Within DFT (r2SCAN), a (11-21) grain boundary in Ru with O in hole 1 is found to have a grain boundary segregation energy per defect of -0.91 eV, a grain-boundary energy γGB of 0.33 J/m², a grain boundary excess volume of 0.442 Å and a RA of 0.764 fΩ m².
Within r2SCAN (VASP, on a learned potential's structure, cutoff ev: 450, mesh ang: 45), the S-doped Cu Σ9(114) grain boundary (S replacing Cu at the open site) is found to have a grain boundary segregation energy per defect of -0.18 eV and a grain-boundary energy γGB of 0.63 J/m².
a (10-12) grain boundary in Ru with S in hole 2 was studied in HSE06 (our DFT code, on a learned potential's structure, coarse mesh), where its grain boundary segregation energy per defect equals -1.70 eV.